| crystal | symmetry | functional | density of states within about 0.4 eV of the Fermi level [states/eV per atom] |
|---|---|---|---|
| Cu2ZnGaTe4 | Fmm2 | v2-sregTM | 0.438 |